DFT results

PBEsol+D3 gives SnSr$_2$O$_4$ (space group Pbam, no. 55) a V/N of 14.7 Å^3/atom.